{"compound": "Mg2Sc3Ni2", "system": "(110) film, about 11 Å thick (on the ordered crystal's own axes), with Cd for the outermost Mg", "method": "HSEsol", "magnetic moment per atom [μB per atom]": 0.10}
{"compound": "Ba3ScTi2O9", "space_group": "P-3m1", "system": "Sn substituting for Ti, 1 in 4", "method": "r2SCAN", "cell length a [Å]": 5.772, "c-axis lattice parameter [Å]": 7.079, "average distance from the dopant site to its 6 nearest neighbors [Å]": 2.065, "volume change per atom [%]": 1.784}
{"compound": "monoclinic NaMnSi2O6(0 0 1) surface", "space_group": "C2/c, no. 15", "system": "film thickness 10.4 Å", "method": "HISS", "computed band gap E_g [eV]": 0.56}
{"compound": "tetragonal Ta2Si (ditantalum silicide)", "space_group": "I4/mcm, no. 140", "system": "vanadium at the Si position, 1 of 8 replaced", "method": "PBEsol", "density of states N(E) averaged over approximately E_F ± 0.4 eV [states/eV per atom]": 0.699}
{"compound": "monoclinic intermetallic La2Rh2Zn(0 0 1) surface", "space_group": "C2/c, no. 15", "system": "film thickness 3.8 Å", "method": "optB88-vdW", "remark": "doubtful: it includes the strain energy of another functional's geometry", "surface formation energy [J/m^2]": 1.44}
{"compound": "monoclinic Sb4CuNiC2S4", "space_group": "Cm, no. 8", "method": "PBEsol", "atomic volume [Å3/atom]": 18.3}
{"compound": "monoclinic Ga6N5Sb", "space_group": "Pm, no. 6", "system": "neutral O interstitial defect (O_i), supercell of 24 atoms", "method": "HSE06", "density of states N(E) averaged over approximately E_F ± 0.4 eV [states/eV per atom]": 0.075}
{"compound": "orthorhombic Cr5B2P", "space_group": "Fmmm, no. 69", "system": "Sb at the Cr position (Sb_Cr) (9-fold site), 1 of 20 replaced", "method": "MS-PBEl", "density of states N(E) averaged over approximately E_F ± 0.4 eV [states/eV per atom]": 0.887}
{"compound": "CoPdNi3", "space_group": "Cm", "method": "PET-OMat-S (machine-learned potential)", "bulk modulus B_0 [GPa]": 185}
{"compound": "La2ZnTiO6", "space_group": "P21/c", "system": "Se substituting for O (site 3 of 3), 1 in 24", "method": "LDA", "remark": "doubtful: it includes the strain energy of another functional's geometry", "substitution energy E_sub [eV]": 5.59}
{"compound": "CaMgAg2Au3", "space_group": "C2", "method": "r2SCAN", "average nearest-neighbor distance around Ag (CN = 10) [Å]": 2.902, "average nearest-neighbor distance around Au (CN = 10) [Å]": 2.939}
{"compound": "D019 Ti3In", "space_group": "P63/mmc", "system": "Sc substituting for Ti, 1 in 18", "method": "HSE06", "density of states N(E) averaged over approximately E_F ± 0.4 eV [states/eV per atom]": 0.760}
{"compound": "rhombohedral intermetallic Ru2RhCoAl4", "space_group": "R-3m, no. 166", "system": "neutral Al-on-Rh antisite (Al_Rh), relative to the pure elements, supercell of 32 atoms", "method": "PET-OMat-S (machine-learned potential)", "formation energy E_f [eV]": 1.74}
{"compound": "alpha-molybdenum diboride(11-20) surface", "system": "film thickness 4.5 Å", "method": "LDA", "remark": "doubtful: it includes the strain energy of another functional's geometry", "surface formation energy [J/m^2]": 2.95}
{"compound": "W2TiMoS8", "space_group": "Pmm2", "system": "neutral S vacancy (next to 2 Ti and 1 W), 24-atom cell", "method": "r2SCAN-L", "remark": "doubtful: the average over energy may be far from the value at the Fermi level itself, and can even change the other way", "density of states N(E) averaged over approximately E_F ± 0.4 eV [states/eV per atom]": 0.173}
{"compound": "rhombohedral intermetallic MgScAu4Al2", "space_group": "R-3m, no. 166", "system": "neutral Al-on-Au antisite (Al_Au) (next to 4 Al, 6 Au, 3 Mg and 1 Sc), relative to the pure elements, supercell of 32 atoms", "method": "LDA", "remark": "doubtful: it includes the strain energy of another functional's geometry", "formation energy E_f [eV]": 0.73}